{"formula": "Na2H4AlO4Cl", "sg": "#129", "xc": "LDA", "theoretical widest gap near the Fermi level [eV]": 4.324, "theoretical gap between filled and empty levels [eV]": 4.324}
{"formula": "InGa3N2Sb2", "sg": "#5", "case": "In-site Cd, 1 out of 4", "xc": "r²SCAN", "density of states within about 0.4 eV of the Fermi level [states/eV per atom]": 0.183}
{"formula": "Mg4Ga2N", "sg": "#141", "case": "neutral N self-interstitial, 28-atom supercell, referenced to the pure elements", "xc": "LDA", "remark": "doubtful: it includes the strain energy of another functional's geometry", "defect formation energy [eV]": -0.80}
{"formula": "Ba4Zn2In", "sg": "R-3m", "case": "(11-20) surface, 8.6 Å film", "xc": "HSE06", "remark": "doubtful: it includes the strain energy of another functional's geometry", "surface energy [J/m2]": 0.40}